At the AM05 level, a 2D slab of VReS4 (+2% biaxial strain in its plane) shows a conduction-band effective mass of 0.50 m_e.